First-principles data

PtHfO4 (space group Cmmm, #65) by r²SCAN => formation energy -2.2 eV per atom
Pb5Bi2Te8 (space group C2/m, #12) by r²SCAN+rVV10 => formation energy -0.4 eV per atom
BiScGaO4 (space group R-3m, #166) by r²SCAN => formation energy -2.3 eV per atom
dithallium sulfide (space group P63/mmc, #194) by HSE06+D3 => formation energy -0.3 eV per atom; vs expt.: Tl2S (R-3): formation enthalpy = -97.1 kJ/mol (298 K)
GeSb2 (space group P-3m1, #164) by r²SCAN+rVV10 => formation energy 0.1 eV per atom
PaCuGe (space group P63/mmc, #194) by r²SCAN => formation energy -0.4 eV per atom
YMg7 (space group P-6m2, #187) by r²SCAN => formation energy 0.0 eV per atom
Gd3BiTi4O14 (space group P21, #4) by r²SCAN+U => formation energy -3.3 eV per atom
Mg2Ir3Ge5 (space group I-43m) by r²SCAN => formation energy -0.4 eV per atom
CsCuHg5As4Te4Se8 (space group I-4, #82) by r²SCAN+rVV10 => formation energy -0.3 eV per atom
Ce2GeN4 (space group Fd-3m, #227) by r²SCAN => formation energy -0.7 eV per atom
LiCa7Lu2BiS4F16 (space group I4mm, #107) by r²SCAN+rVV10 => formation energy -3.6 eV per atom
orthorhombic ZnGeN2 (space group Pna21) by r²SCAN => formation energy -0.3 eV per atom
ZrNb2 (space group P-3m1, #164) by r²SCAN => formation energy 0.1 eV per atom
LuOSe (space group C2/m, #12) by r²SCAN => formation energy -2.6 eV per atom
Cs8HgTl4In6 (space group R3c, #161) by r²SCAN+rVV10 => formation energy -0.2 eV per atom
Li4ZnP2 (space group P63mc, #186) by r²SCAN+rVV10 => formation energy -0.7 eV per atom
LaAuAl4Ge2 (space group R-3m) by r²SCAN => formation energy -0.5 eV per atom
Cs2Ni2O3 (space group C2/m) by HSE06 => formation energy -1.2 eV per atom
Ba6V4SeS15 (space group R3c) by r²SCAN => formation energy -1.7 eV per atom
Cu7Be6 (space group I4/mmm, #139) by r²SCAN => formation energy -0.1 eV per atom
CsHgSb (space group I4/mmm, #139) by r²SCAN => formation energy -0.4 eV per atom
TaW6 (space group R-3m, #166) by r²SCAN+D4 => formation energy -0.1 eV per atom
HfZrN2 (space group R-3m, #166) by r²SCAN => formation energy -1.9 eV per atom
LiMoO2 (space group P-1, #2) by HSE06 => formation energy -2.0 eV per atom
CrV(BO3)2 (space group R-3, #148) by r²SCAN+U => formation energy -2.6 eV per atom
Y2S3 (space group C2/m) by r²SCAN => formation energy -2.4 eV per atom; vs expt.: Y2S3 (P21/m): formation enthalpy = -1180 kJ/mol (298 K)
wurtzite gallium monoarsenide by r²SCAN => formation energy -0.4 eV per atom; vs expt.: GaAs (F-43m): formation enthalpy = -71 kJ/mol, or -0.368 eV/atom (298 K)
strontium gallate (space group Pnma, #62) by r²SCAN => formation energy -2.4 eV per atom
LiGaWMo2O8 (space group Cm, #8) by HSE06 => formation energy -1.9 eV per atom
zinc-blende GeSi by HSE06 => formation energy 0.0 eV per atom
CsNdCuTe3 (space group R3m) by optB86b-vdW => formation energy -0.9 eV per atom